First-principles data

CsLuC2O6 (space group C2/c) (at 20 GPa) was studied in PBEsol, where its computed smallest direct gap equals 4.550 eV. monoclinic tetrabromostannane (SnBr4) (space group P21/c, monoclinic) was studied in rev-vdW-DF2, where its computed smallest direct gap equals 2.213 eV. cubic titanium(IV) oxide (TiO2) (space group Fm-3m, cubic) (in the unit cell of HfO2) was studied in PBEsol, where its computed smallest direct gap equals 1.478 eV. Experimentally, unstrained TiO2 (anatase, I41/amd) has a smallest direct gap of 3.5 eV. A free-standing 2D crystal of lead monoselenide (PbSe) (under an in-plane biaxial strain of -1%) was studied in HSE06, where its computed smallest direct gap equals 1.612 eV.